formula	system	theory	Y 5s weight in the excess-electron MO of the relaxed anion [%]	Y 4d weight in the excess-electron MO of the relaxed anion [%]	proportion of the added electron's orbital lying outside the occupied shells of the free atoms at the optimized anion geometry [%]	RMS radius of the excess-electron orbital in the relaxed anion [Å]
gaseous YCl2(OtBu)	name: (tert-butoxo)dichloroyttrium	ωB97M-V//ωB97X-D3(BJ)	46	27	24	2.3